According to DFT-r2SCAN, SrCuSb$_2$O$_5$ (P$\bar{1}$, no. 2) has an atomic volume of 17.1 Å^3/atom. At the DFT-r2SCAN level, CaCdVO$_3$Te (P4/nmm, no. 129) shows an atomic volume of 15.8 Å^3/atom. According to r2SCAN+U, InMoO$_3$ (Pnma, no. 62) has a magnetic moment per atom of 0.00 μ_B/atom. At the r2SCAN+rVV10 level, titanium diphosphide (C2/m, no. 12) (no spin) shows a mass per unit volume of 3.95 g/cc, an atomization energy per atom of 4.73 eV per atom and a DOS at the Fermi level of 0.478 per eV per atom. As measured, TiP2 (phase not stated) has a density of 4.272 g/cm³ (X-ray).